First-principles data

Within PW6B95-D3(BJ)//ωB97X-D3(BJ), the gas-phase reaction Pt(acac)2 + SiCl4 → Pt(acac)Cl + SiCl3OC(CH3)(CHC(CH3)(O)) (acac: acetylacetonate) (remark: not checked against measurements) is found to have a H(products) − H(reactants) at 298 K of 127.2 kJ/mol. Within DD-r2SCAN, hydrogen in an interstitial position (H_i) in h-BN (net spin 0 μB at charge +1 and 1 μB at charge 0) (remark: one charge is never the lowest (negative U); such values missed their lab check) is found to have a classical (Franck-Condon) emission energy for radiative electron capture at charge +1 of 1.01 eV, a Franck-Condon photoionization energy for electron release from charge 0 of 5.91 eV, an E_em^vert (h⁺ capture, initial q = 0) of 0.83 eV and a vertical optical transition energy for hole ionization at q = +1 of 5.73 eV. Within r2SCAN+rVV10, the reaction O-H* + InMe3 → O-InMe2* + CH4 (first ligand exchange) on GaAs(110) with OH on every surface Ga and H on every surface As, one per atom (1.35 nm² cell) is found to have an In–O distance for the bond formed in the reaction, in the product of 2.08 Å. A surface Si atom (bonded to 6 Ni and Si, and to Hf of the adsorbate; 1.4 Å below the adsorbate-free surface's top heavy atom) beside intact adsorbed HfI4 on clean NiSi(010) slab (Miller indices referred to the Pnma cell with b shortest) (coverage 0.89 per nm²) was studied in RPBE ΔSCF on r2SCAN+rVV10 geometries (remark: its lab check passed, but had no case like this; the thin slab distorts; the surface is metastable, as it has a lower form; partly dissociated, with a bond stretched by over 18%; at best metastable, as a reacted form is lower), where its binding energy of the Si 2p3/2 photoemission line (zero at the Fermi level, calibrated using one measured line) equals 99.67 eV and its Si 2p3/2 relative binding energy (substrate line set to zero) equals -0.01 eV. Interstitial oxygen (O_i) in cubic Y2O3 (Ia-3) (charge +1, C1 symmetry) was studied in RPBE at r2SCAN's lattice, where its bond length r(O–O) in the defect center equals 1.387 Å. Within optB86b-vdW on r2SCAN geometries, Hf on Ru's site in Ru2Al3 (I4/mmm) (remark: not checked against measurements) is found to have a Hf impurity formation energy, referenced to bulk Hf and bulk Ru of 1.38 eV. Within DFT (r2SCAN), Cd_Si at the 30° Shockley partial in Si (Fd-3m) (Burgers vector 1/6⟨112⟩, line along ⟨110⟩, glide plane (111), core structure: glide set, with its core atoms paired along the line, one defect per 15.4 Å of line) (remark: not checked against measurements) is found to have a (0/-1) transition level above the bulk valence band maximum for the defect at the dislocation core of 0.59 eV, a (+1/0) transition level above the bulk valence band maximum for the defect in bulk material of 0.07 eV, a (0/-1) transition level above the bulk valence band maximum for the defect in bulk material of 0.30 eV and a (-1/-2) transition level above the bulk valence band maximum for the defect in bulk material of 0.63 eV. Within ωB97X-D3(BJ), the reactant complex of the gas-phase abstraction Rh(Me-amd)(CO)2 + CH3 → Rh(CH3NC(CH3)NCH2)(CO)2 + CH4 (doublet; Me-amd: N,N'-dimethylacetamidinate) is found to have a ΔS with respect to the free reactants at 298 K and 1 bar of -155.4 J/(mol K), a length of the additional Rh-C bond between the two reactants of 2.07 Å, a Mayer bond order of the extra rhodium–carbon bond connecting the two reactant fragments of 0.93, a sum of Hirshfeld atomic charges Σq over the fragment from reactant 1 of 0.16 e and a net unpaired spin population on the atoms from the first reactant of 0.94. Within DFT (r2SCAN), a Ga atom (bonded to 4 O; to 5 O without the defect; 2.29 Å from the defect) at an O vacancy (charge +2; the missing O was bonded to 2 In and 2 Ga; nearest metals In at 2.2 Å, Ga at 2.3 Å, Ga at 2.4 Å, In at 2.7 Å and Ga at 3.3 Å) in amorphous InGaZnO4 (remark: such values missed their lab check; a learned potential made the glass) is found to have a ⁷¹Ga NMR quadrupolar coupling parameter C_Q of 11.2 MHz and a η_Q of 0.40. The band of the antisymmetric Mo-O stretch of O bonded to Mo and W (mixed with the W-O stretch of O bonded to Mo and W; one mode per cell) at the reacting site after the step MoO2Cl2 → MoO2Cl* + Cl* on bare m-WO3(001) (1.1 nm² cell) was studied in r2SCAN+rVV10 (remark: such values missed their lab check in r2SCAN+rVV10; the product may have lower forms; less sure, as it couples to atoms that were held), where its harmonic wavenumber equals 791 cm⁻¹. The reaction O-H* + O-Al(OMe)2* → (O)2Al(OMe)* + MeOH (later ligand exchange; following O-H* + Al(OMe)3 → O-Al(OMe)2* + MeOH; the grafted Al is bonded to one O and two OH of the surface) on hydroxylated α-Al2O3(0001) surface bearing 15.3 bridging OH per nm² (1.37 nm² cell) was studied in transition-state theory on rev-vdW-DF2//r2SCAN+rVV10 (remark: r2SCAN+rVV10 missed its lab check on barriers; the products lie above the transition state), where its log_10 of the elementary rate constant k in s⁻¹ for passage over the barrier at T = 100 °C equals 9.7, its log_10 of the elementary rate constant k in s⁻¹ for passage over the barrier at T = 200 °C equals 10.4, its log_10 of the elementary rate constant k in s⁻¹ for passage over the barrier at T = 300 °C equals 10.9 and its log_10 of the elementary rate constant k in s⁻¹ for passage over the barrier at T = 400 °C equals 11.2. A nitrogen substitutional on oxygen (N_O) in bixbyite In2O3 (charge -1, no free-carrier scattering, 1e20 defects/cm³) was studied in HSE06 (partly with r2SCAN force constants) + T-matrix and Boltzmann transport (remark: the same calculation in r2SCAN missed its lab check on dopants that give free carriers), where its average phonon-defect scattering rate at 0.5 THz due to the mass difference only equals 4.3e-06 ns⁻¹, its average phonon-defect scattering rate at 1 THz due to the mass difference only equals 6.5e-05 ns⁻¹, its average phonon-defect scattering rate at 1.5 THz due to the mass difference only equals 0.00032 ns⁻¹, its average phonon-defect scattering rate at 2 THz due to the mass difference only equals 0.00095 ns⁻¹, its average phonon-defect scattering rate at 3 THz due to the mass difference only equals 0.0036 ns⁻¹ and its average phonon-defect scattering rate at 4 THz due to the mass difference only equals 0.0043 ns⁻¹. A gain peak (mostly the antisymmetric C-H stretch of CH3 bonded to Si) in the infrared difference spectrum (after less before, reacting groups only, field normal to the surface, 20 cm-1 line width) of the step SiMe3(NMe2) → SiMe3* + NMe2* on bare Mo(110) (1.1 nm² cell) was studied in r2SCAN+rVV10 (remark: not checked against measurements; the product may have lower forms), where its IR intensity gained per cell (single-line equivalent at equal height) equals 4.7 km/mol. A gold substitutional on silicon (Au_Si) in 4H-SiC (P6_3mc) (4H polytype, charge -1, spin 1, on the hexagonal site of Si, about Cs symmetry, nucleus: C with 3 Si at 1.83 to 1.84 Å and 1 Au at 2.14 Å, 2.14 Å from the atom with the most spin, mean of 2 alike) was studied in DD-PBE0 on HSE06 geometries (remark: the ground state is unsure), where its A_iso(¹³C) equals 17.7 MHz, its b(¹³C) (where A∥ = a + 2b) equals 14.4 MHz and its N↑ − N↓ in the atom's Voronoi cell equals 0.326 electrons. A germanium substitutional on titanium (Ge_Ti) in Ti3SiC2 (P6_3/mmc) (the lowest of the inequivalent sites) was studied in DFT (r2SCAN), where its Bader charge on Ge equals 0.96 e, its Ge site moment, m(Ge) equals 0 μB, its Ω_rel equals 1.3 Å^3 and its shortest Ge-C interatomic distance equals 2.04 Å. The reaction N-H* + Mg(EtCp)2 → N-Mg(EtCp)* + EtCpH (first ligand exchange) on β-Si3N4(0001) slab with 6.0 NH2 and 6.0 NH surface sites per nm² (1.50 nm² cell) was studied in transition-state theory on r2SCAN+rVV10 (remark: this method missed its lab check on barriers), where its log_10 k(100 °C) for barrier crossing by the adsorbed reactant (k in s⁻¹) equals -2.8, its log_10 k(200 °C) for barrier crossing by the adsorbed reactant (k in s⁻¹) equals 0.4, its log_10 k(300 °C) for barrier crossing by the adsorbed reactant (k in s⁻¹) equals 2.5 and its log_10 k(400 °C) for barrier crossing by the adsorbed reactant (k in s⁻¹) equals 4.0. Within RPBE on r2SCAN+rVV10 geometries, one Sr atom on an ideal, vacancy-free GaSe ML membrane (freestanding) (remark: not checked against measurements) is found to have an energy barrier for passing through the monolayer from the landing site of 2.40 eV. An S atom (in F3S; bonded to 3 F, and to O of the surface) of reacted SF4 (split into F3S (on O and Zr) and F (on Zr)) on bare monoclinic ZrO2(-111) (coverage 0.75 per nm²) was studied in r2SCAN on r2SCAN+rVV10 geometries (remark: other products may be lower; less sure, as electrons probably drifted into a level that the hole pulls down), where its Q_Bader of S (final state, incl. core-hole charge) equals 2.02 e and its Bader electron gain ΔN of the adsorbate in response to core ionization (overestimates the transferred charge) equals 0.81. Within r2SCAN with HSE06 band edges, a platinum substitutional on aluminum (Pt_Al) in zincblende AlP (remark: a charge may not be stable) is found to have a most positive stable charge state of 2 e and a q_min (lowest stable charge state) of -2 e. An O atom (bonded to 4 Zn; 2.83 Å from the defect) at interstitial H (charge +1; as a hydroxyl; nearest metals Zn at 2.5 Å, In at 2.6 Å, Zn at 2.6 Å, Zn at 2.6 Å and In at 3.0 Å) in In-Zn-O in the amorphous phase (In:Zn at. ratio 1:2) was studied in DFT (r2SCAN) (remark: such values missed their lab check; a learned potential made the glass; includes a lasting rearrangement of the glass), where its nuclear quadrupole coupling constant C_Q of ¹⁷O equals 1.79 MHz and its η_Q equals 0.86. Within HSE06 on r2SCAN geometries, an In atom (bonded to 5 O; to 6 O without the defect; 2.67 Å from the defect) at an O vacancy (charge +2; the missing O was bonded to 2 In and 2 Zn; nearest metals Zn at 2.1 Å, In at 2.4 Å, Zn at 2.5 Å, In at 2.7 Å and In at 3.2 Å) in In-Zn-O in the amorphous phase (In:Zn at. ratio 2:1) (remark: such values missed their lab check, which had only other elements; a learned potential made the glass; the sign means little, as η is near 1) is found to have a ¹¹⁵In C_Q of 165 MHz. Within rev-vdW-DF2, a supported Re_4 cluster on a single layer of MoSe2 (lowest form found, unreacted with the surface) (remark: the same calculation in r2SCAN+rVV10 missed its lab check; rests on an intact structure that is metastable against reacting with the surface) is found to have an energy gain per atom on clustering of isolated adatoms (positive if clustering is favourable) of 2.90 eV, an energy required to detach a single atom from the cluster onto the bare surface as an isolated adatom of 4.16 eV, an E_f/atom, referenced to the bulk metal of 3.79 eV, a binding energy per atom relative to free atoms (positive = bound) of 4.29 eV and a dissociation energy into adsorbed 2-atom and 2-atom clusters of 4.63 eV. the surface reaction CHCCHCHO_ads → CHCCHCO_ads + H_ads on single-crystal Rh(100) was studied in rev-vdW-DF2 (remark: not checked against measurements), where its reaction energy relative to isolated adsorbed species, without coadsorbate interactions equals 0.07 eV. A tungsten substitutional on aluminum (W_Al) in wurtzite AlN (charge -1, spin 2, about Cs symmetry) was studied in DD-PBE0 on HSE06 geometries (remark: sensitive to the k-mesh), where its spin population summed over all Al atoms equals 0.61 electrons, its spin population summed over all N atoms equals 0.90 electrons and its spin population summed over all W atoms equals 2.48 electrons. Within RPBE, isolated Ni_ad on Cu(100) (biaxial tension, ε = 1.5%) (remark: the same calculation in r2SCAN+rVV10 missed its lab check on metal adatoms) is found to have an adsorption energy referenced to the isolated gas-phase atom (negative if bound) of -2.984 eV. the aqueous cleavage of the Si-O bond of Si(C6H5)(OH)2-OSiH3 (a cluster model of a low-k film or a silane's monolayer) by HF with H3O⁺ (3 further explicit waters, etchant at 1 mol/L, its parts already together, associative path) was studied in ωB97M-V/C-PCM//B3LYP-D4 (remark: this method missed its lab check), where its ΔG(separated reactants → reactant complex) at 25 °C equals 19.9 kJ/mol, its Gibbs free energy of the first transition state (Si-F bond formation and 2 H transfers) relative to the separated reactants at 25 °C equals 63.8 kJ/mol, its ΔG(INT1, adduct) at 25 °C relative to separated reactants equals 21.7 kJ/mol, its ΔG‡(TS2, H transfer) measured from the separated reactants at 25 °C equals 43.0 kJ/mol, its ΔG of the second intermediate vs. separated reactants (adduct, 25 °C) equals 28.6 kJ/mol and its Gibbs free energy of TS3 (H transfer) relative to the separated reactants at 25 °C equals 37.9 kJ/mol. the TiC/o-ZrO2/TiC stack in short circuit ((001)-oriented Pca2_1 film, C-terminated (111) electrodes) (8 cation planes thick, rock-salt TiC strained to fit the film, single domain, polarization counted from cubic fluorite, polarity named as it started, at the interface that the polarization points away from) was studied in r2SCAN+rVV10 (remark: not checked against measurements; the film didn't stay uniform, so its phase and any polarization are only the starting ones; an electrode reconstructed; an interface reacted; the film reconstructed here), where its surface density of contacts between the film's O and the electrode's C equals 2.5 per nm², its closest O(film)···C(electrode) contact equals 1.35 Å, its avg. contact length, film O to electrode C equals 1.36 Å, its surface density of contacts between the film's O and the electrode's Ti equals 16.3 per nm², its closest O(film)···Ti(electrode) contact equals 1.94 Å and its avg. contact length, film O to electrode Ti equals 2.07 Å. A Hf atom (bonded to 6 O at 1.99 to 2.24 Å; 2.1 Å from the defect's centre; 1.1 Å into the monoclinic HfO2 from the interface) at an O vacancy (charge +2; 0.6 Å into the amorphous SiO2 from the interface) in a stack of amorphous SiO2 with a monoclinic HfO2(001) overlayer was studied in r2SCAN ΔSCF on HSE06 geometries (remark: atoms' shifts narrowly missed their lab check; one small model of the interface; the frozen core made Hf's shifts 21% too large in test molecules), where its XPS binding-energy shift of Hf 4f from the same atom's defect-free value equals 0.92 eV. Within HSE06 on r2SCAN geometries, an O atom (bonded to 2 In, 1 Ga and 1 Zn; 3.42 Å from the defect) at an O vacancy with one H 3.9 Å away (charge +1; as H on metal; the missing O was bonded to 1 In and 3 Zn; the metals nearest to the vacant site are Zn at 2.0 Å, Zn at 2.1 Å, Zn at 2.4 Å, In at 2.5 Å and In at 3.0 Å) in amorphous In-Ga-Zn-O (In:Ga:Zn = 3:1:1) (remark: such values missed their lab check; a learned potential made the glass) is found to have a nuclear quadrupole coupling constant C_Q of ¹⁷O of 2.51 MHz. Within r2SCAN+rVV10, the band of the C-C stretch of CH3 bonded to C (mixed with the rock of CH3 bonded to C; bend of CH bonded to two C and Ru; one mode per cell) at the reacting site after the step Ru(EtCp)2 → C14H17Ru* + H* (Ru(EtCp)2 dissociates at a C-H bond of an ethyl's CH3) on Ir(111) with fcc-site O at one-quarter-monolayer coverage in a (2×2) arrangement (1.0 nm² cell) (remark: such values missed their lab check in r2SCAN+rVV10; the product may have lower forms) is found to have a harmonic wavenumber of 985 cm⁻¹ and a harmonic vibrational frequency upon H-to-D isotopic substitution of 762 cm⁻¹. Within B3LYP-D4/C-PCM, the aqueous-phase oxidation of GeH2(OH)-SnH3 (a model cluster for GeSn) with H2O2 at the Ge-Sn bond (3 further explicit waters, etchant at 1 mol/L, multistep oxidation) (remark: this method missed its lab check) is found to have a G(top) − G(bottom) at 25 °C for the two points that set the ωB97M-V barrier of 119.2 kJ/mol. extra O atom at an interstitial site near the amorphous HfO2/amorphous InGaZnO4 interface (0.7 Å into the amorphous InGaZnO4 from interface 1, bonded to 1 In + 1 O at charge +1, bonded to 1 Ga + 1 In + 1 Zn at charge -2) was studied in DFT (r2SCAN) (remark: one site in one model; one charge is only metastable; the glass itself may hold the carrier; the defect moves or rebonds away from this site; its depth differs with its charge; the same calculation in HSE06 missed its lab check), where its 0/-1 trap level above the valence band edge of amorphous InGaZnO4 equals 1.79 eV.